| formula | symmetry | theory | bulk modulus [GPa] |
|---|---|---|---|
| Ba₂GaAl₄Si₃ | #115 | r²SCAN | 60 |
| V₅Te₄ | #12 | r²SCAN | 52 |